With hybrid DFT (HSE06), we obtain for an unsaturated Ga bond with As_2O back-bonds near the interface of Al₂O₃ on cation-terminated In₀.₅Ga₀.₅As(001) (0.5 Å into the In0.5Ga0.5As from interface 1, the upper cation-terminated (001) face of In0.5Ga0.5As against Al2O3, total charge +1, reaction: Ga-H → bare Ga + H in a nearby bond) (remark: one path at one site in one model; the bonds that change differ from those named; not checked against measurements) an energy of the final state relative to the neutral passivated site alone and a hole at the valence edge of In0.5Ga0.5As of 0.55 eV.